Simulation summary

| compound | method | remark | result |
|---|---|---|---|
| tetragonal CuAl₂(110)/body-centered cubic W(100) interface, lattice match 4 | r2SCAN+rVV10 | - | work of separation 4.85 J/m²; shortest distance across 2.55 Å; contact potential 0.105 eV |
| Pm-3m HfRu(110) on P-3m1 HfS2(0001) | r2SCAN+rVV10 | this method failed a lab check: work of separation | work of separation 1.82 J/m² |
| I41md TaP(101) on P-4m2 CdZnTe2(100) [zincblende (110)], fit 2 | r2SCAN+rVV10 | this method failed a lab check: work of separation | work of separation 1.22 J/m² |
| trigonal Se(101̄0)/tetragonal CuInS₂(101) interface | r2SCAN+rVV10 | - | work of separation 0.356 J/m²; shortest distance across 2.35 Å; interface dipole -0.697 eV |
| rhombohedral BiFeO₃(112̄0)/cubic K₂Se(110) interface | r2SCAN+rVV10 | - | work of separation 1.17 J/m²; shortest distance across 2.68 Å; interface dipole 1.33 eV |
| tetragonal BaTiO₃(110)/orthorhombic CdP₂(100) interface | r2SCAN+rVV10 | - | work of separation 0.884 J/m²; shortest distance across 2.21 Å; interface dipole -0.466 eV |
| cubic Ge(110)/tetragonal ZnSnP₂(110) interface | r2SCAN+rVV10 | - | work of separation 2.19 J/m²; shortest distance across 2.35 Å; interface dipole 0.0143 eV |
| Pbcn V2C(010) on Fd-3m LuRh2(111), fit 2 | r2SCAN+rVV10 | - | work of separation 4.45 J/m²; shortest distance across 2.07 Å; contact potential -1.70 eV |
| Fm-3m Au(110) on Pnma Nd2S3(101) | r2SCAN+rVV10 | this method failed a lab check: work of separation | work of separation 1.10 J/m² |
| Cu₃Au(111) deposited on ZrO₂(001) (baddeleyite structure) | r2SCAN+rVV10 | this method failed a lab check: a work of adhesion's change between two substrates | work of separation 0.900 J/m²; work of adhesion (at most twice the metal's surface energy) 0.904 J/m²; contact angle 116 degrees |
| Fm-3m PrH2(111) on P-4m2 InGaAs2(112) [zincblende (110)] | r2SCAN+rVV10 | this method failed a lab check: work of separation | work of separation 1.36 J/m² |
| orthorhombic TiSi(110)/cubic CaS(100) interface | r2SCAN+rVV10 | this method failed a lab check: work of separation | work of separation 0.895 J/m² |
| cubic Li₂Te(111)/tetragonal La₂O₂Te(103) interface | r2SCAN+rVV10 | - | work of separation 0.668 J/m²; shortest distance across 1.86 Å; interface dipole -0.181 eV |
| rock-salt NbN(100)/cubic PbTe(100) interface, lattice match 2 | r2SCAN+rVV10 | this method failed a lab check: work of separation | work of separation 0.805 J/m² |
| cubic Ca(111)/hexagonal AlB₂(0001) interface | r2SCAN+rVV10 | - | work of separation 3.07 J/m²; shortest distance across 2.44 Å; contact potential -2.96 eV |
| rhombohedral ZnGeO₃(0001)/rhombohedral Ge₄As₂Te₇(0001) interface | r2SCAN+rVV10 | - | work of separation 0.576 J/m²; shortest distance across 2.77 Å; interface dipole 0.863 eV |
| rhombohedral BaSiF₆(101̄0)/orthorhombic InOF(011) interface | r2SCAN+rVV10 | - | work of separation 0.599 J/m²; shortest distance across 2.26 Å; interface dipole 0.221 eV |
| R-3m Sr2NBr(10-14) on P63/mmc WSe2(0001), fit 2 | r2SCAN+rVV10 | - | work of separation 0.419 J/m²; shortest distance across 3.29 Å; interface dipole -0.815 eV |
| hexagonal BeO(101̄0)/TiO₂(110) (P4₂/mnm) interface, lattice match 3 | r2SCAN+rVV10 | - | work of separation 0.442 J/m²; shortest distance across 1.65 Å; interface dipole 0.170 eV |
| orthorhombic InI(001)/cubic GaAs(110) interface | r2SCAN+rVV10 | - | work of separation 0.520 J/m²; shortest distance across 2.75 Å; interface dipole -0.668 eV |
| P-Ti₃AlC(111)/fcc Cu(111) interface, lattice match 2 | r2SCAN+rVV10 | - | work of separation 3.93 J/m²; shortest distance across 2.39 Å; contact potential -0.467 eV |
| cubic Laves phase LuIr₂(110)/body-centered cubic W(110) interface | r2SCAN+rVV10 | - | work of separation 5.36 J/m²; shortest distance across 2.42 Å; contact potential -0.458 eV |
| tetragonal PdHg(101)/rhombohedral ZnPtF₆(011̄2) interface | r2SCAN+rVV10 | this method failed a lab check: work of separation | work of separation 0.575 J/m² |
| hexagonal NbN(101̄0)/hexagonal close-packed Lu(0001) interface | r2SCAN+rVV10 | - | work of separation 4.02 J/m²; shortest distance across 2.14 Å; contact potential 1.83 eV |